Simulation summary

AM05 gives Li2ClI (I-42d) ((001) biaxial strain, ε_∥ = +3%, ε_⊥ = 0) a calculated E_g of 4.36 eV.
B3LYP predicts that CsAlSe3 (Cc) (+1.6% biaxial strain parallel to (001)) has a calculated E_g of 3.12 eV.
DD-PBE0 gives θ-Al2O3 (uniaxial strain ε = +0.8% along [100]) a calculated E_g of 7.97 eV. When unstrained Al2O3 (θ, C2/m) is measured, the band gap is 7.4 eV.
HSE gives Cd2AsAt (I-42d) a calculated E_g of 0.99 eV.
optB88-vdW predicts that TaV2C2 (R-3m) (on the lattice of HfV2C2) has a calculated E_g of 0.00 eV.
HSE predicts that AcBr2I (Cmcm) has a calculated E_g of 3.85 eV.
HLE16 predicts that Ga3B4P7 (I-4m2) (at 1.5 GPa) has a calculated E_g of 1.19 eV.
vdW-DF2 predicts that SrCaP (P2/m) has a calculated E_g of 0.00 eV.
M06-SX gives InAlB2Sb2P2 (Pmm2) a calculated E_g of 0.00 eV.
GGA-PBEsol predicts that Pb2Sn2Se2TeS (Pmm2) has a calculated E_g of 0.00 eV.
GGA-PBEsol gives MgZrMn4 (F-43m) a calculated E_g of 0.00 eV.
evGW0@PBEsol gives RbBa2TaO5 (Immm) (-1.6% biaxial strain parallel to (010)) a calculated E_g of 5.01 eV.
r2SCAN50 gives CsAu3Se2 (P-3m1) (fixed CsAu3Te2 cell) a calculated E_g of 5.86 eV.
RS-DDH gives GeClBr (C2/m) (external pressure of 4 GPa) a calculated E_g of 3.22 eV.
HSE gives MgY2Cu (P4/mmm) (fixed MgY2Ag cell) a calculated E_g of 0.00 eV.
HSEsol+SOC gives TaSe2 (R-3m) (sheared by +3.38% between the [1-100] and [11-20] axes) a calculated E_g of 0.00 eV. In the lab, unstrained TaSe2 (phase not stated) shows a band gap of 0 eV (a metal, no gap).
HSE predicts that LuZn2SbSO5 (P1) has a calculated E_g of 2.75 eV.
mBEEF predicts that Ta3Nb4 (I4/mmm) (-0.75% biaxial strain in the (110) plane) has a calculated E_g of 0.00 eV.
r2SCANh predicts that anatase HfO2 (I41/amd) has a calculated E_g of 5.90 eV. As measured, HfO2 (phase not stated) has a band gap of 5.5 eV (approximate).
PBEsol+SOC gives Cs2Na2HgAs2 (R-3m) a calculated E_g of 0.71 eV.
GGA-PBEsol predicts that Cd4BeTe5 (Imm2) has a calculated E_g of 0.95 eV.
TASK gives BeCuP (F-43m) a calculated E_g of 1.10 eV.
rVV10 predicts that Sc2ZrN2 (R-3m) has a calculated E_g of 0.00 eV.
HSE gives Sc2GaAl2N5 (R-3m) a calculated E_g of 1.73 eV.